First-principles data

r2SCAN+U run on Cs2TlFeF6 in Fm-3m finished: electron effective mass for density of states calculations = 45 m_0, Nc at 300 K = 7.7e+21 cm^-3, energy separation to the next conduction band of the same spin = 0.00 eV, hole eff. mass = 1.2 m_0, density-of-states mass md* for holes = 2.4 m_0, effective density of states in the valence band at 300 K = 9.2e+19 cm^-3
r2SCAN meta-GGA run on Ba3In2O5Se in P4/mmm finished: electron effective mass for density of states calculations = 0.23 m_0, Nc at 300 K = 2.7e+18 cm^-3, splitting between the lowest and second-lowest conduction bands = 1.64 eV, hole eff. mass = 1.2 m_0, density-of-states mass md* for holes = 4.3 m_0, effective density of states in the valence band at 300 K = 2.2e+20 cm^-3
r2SCAN+U+rVV10 run on FeF3·9H2O in R3 finished: electron effective mass for density of states calculations = 36 m_0, Nc at 300 K = 5.5e+21 cm^-3, energy separation to the next conduction band of the same spin = 0.00 eV, exchange splitting between the conduction band minima of the two spin channels = 2.59 eV, hole eff. mass = 11 m_0, density-of-states mass md* for holes = 8.6 m_0
r2SCAN+rVV10 run on C10H8Br2CuN2 in C2/c finished: electron effective mass for density of states calculations = 9.9 m_0, Nc at 300 K = 7.8e+20 cm^-3, energy separation to the next conduction band of the same spin = 0.00 eV, exchange splitting between the conduction band minima of the two spin channels = 0.55 eV, hole eff. mass = 5.3 m_0, density-of-states mass md* for holes = 4.1 m_0
r2SCAN+rVV10 run on BiSbS3 in Pnma finished: electron effective mass for density of states calculations = 0.89 m_0, Nc at 300 K = 2.1e+19 cm^-3, splitting between the lowest and second-lowest conduction bands = 0.00 eV, hole eff. mass = 2.1 m_0, density-of-states mass md* for holes = 4.8 m_0, effective density of states in the valence band at 300 K = 2.6e+20 cm^-3
r2SCAN+U run on KNaWF6 in P-31c finished: electron effective mass for density of states calculations = 16 m_0, Nc at 300 K = 1.5e+21 cm^-3, energy separation to the next conduction band of the same spin = 0.00 eV, exchange splitting between the conduction band minima of the two spin channels = 0.93 eV, density-of-states mass md* for holes = 22 m_0, effective density of states in the valence band at 300 K = 2.6e+21 cm^-3
r2SCAN+rVV10 run on C17H15NO4S in P-1 finished: electron effective mass for density of states calculations = 6.7 m_0, Nc at 300 K = 4.3e+20 cm^-3, splitting between the lowest and second-lowest conduction bands = 0.02 eV, hole eff. mass = 17 m_0, density-of-states mass md* for holes = 11 m_0, effective density of states in the valence band at 300 K = 9.3e+20 cm^-3
r2SCAN meta-GGA run on 6H-Ba3SmRu2O9 finished: electron effective mass for density of states calculations = 2.4 m_0, Nc at 300 K = 9.1e+19 cm^-3, energy separation to the next conduction band of the same spin = 0.06 eV, hole eff. mass = 12 m_0, density-of-states mass md* for holes = 10 m_0, effective density of states in the valence band at 300 K = 8.4e+20 cm^-3
r2SCAN+U run on BaLa4Cr4TiO15 in C2/c finished: electron effective mass for density of states calculations = 7.6 m_0, Nc at 300 K = 5.2e+20 cm^-3, energy separation to the next conduction band of the same spin = 0.00 eV, hole eff. mass = 8.7 m_0, density-of-states mass md* for holes = 11 m_0, effective density of states in the valence band at 300 K = 9e+20 cm^-3
r2SCAN+rVV10 run on Ag2CdI4 in I-42m finished: electron effective mass for density of states calculations = 0.27 m_0, Nc at 300 K = 3.5e+18 cm^-3, splitting between the lowest and second-lowest conduction bands = 1.53 eV, hole eff. mass = 1.0 m_0, density-of-states mass md* for holes = 1.8 m_0, effective density of states in the valence band at 300 K = 6.2e+19 cm^-3
r2SCAN meta-GGA run on CsNiCuH6 in P312 finished: electron effective mass for density of states calculations = 1.0 m_0, Nc at 300 K = 2.5e+19 cm^-3, splitting between the lowest and second-lowest conduction bands = 2.62 eV, hole eff. mass = 0.83 m_0, density-of-states mass md* for holes = 1.9 m_0, effective density of states in the valence band at 300 K = 6.4e+19 cm^-3
r2SCAN+U+rVV10 run on MnSn2F6 in C2/c finished: electron effective mass for density of states calculations = 0.64 m_0, Nc at 300 K = 1.3e+19 cm^-3, energy separation to the next conduction band of the same spin = 0.62 eV, exchange splitting between the conduction band minima of the two spin channels = 0.19 eV, hole eff. mass = 3.3 m_0, density-of-states mass md* for holes = 2.1 m_0